Calculated properties

Compound	Symmetry	Method	Result
monoclinic C$_{10}$H$_{10}$Cd$_{2}$N$_{4}$O$_{10}$	P2$_{1}$/c	r2SCAN+rVV10	number of 4d electrons per cadmium atom in filled states 10; occupied Cd 4d band center relative to the valence band maximum -6.40 eV; number of 2p electrons per carbon atom in filled states 2.3; occupied C 2p band center relative to the valence band maximum -5.48 eV; number of 2p electrons per oxygen atom in filled states 4.8; occupied O 2p band center relative to the valence band maximum -3.63 eV
tetragonal Cr$_{5}$Ge$_{2}$V	P-4m2	r2SCAN	width of the hyperbolic region 0.00 eV; mean imaginary part of the interband dielectric function from 800 to 2500 nm 39